Simulation summary

CdCa3F8 (Pm-3m) / DFT (LDA) / energy of mixing ΔE_mix (reference states: CaF2 and CdF2, both in space group Fm-3m) 3.073 meV atom⁻¹